Task: estimate the mBEEF result for cubic PbCuSb in No. 198.
Answer: heat of formation 0.09 eV per atom

Q: What does PET-OMat-S+D3(BJ) (machine-learned potential) give for rhombohedral Ga4In3P7 in No. 160?
A: The heat of formation is -0.28 eV per atom.

Task: estimate the RPA@r2SCAN result for rhombohedral CoAuS2 in No. 166 (remark: doubtful: it includes the strain energy of another functional's geometry).
Answer: heat of formation -0.41 eV per atom

Q: What does r2SCAN+D3(BJ) give for trigonal Zn3Cd3S4Se2 in No. 156 (remark: doubtful: it includes the strain energy of another functional's geometry)?
A: The heat of formation is -0.86 eV per atom.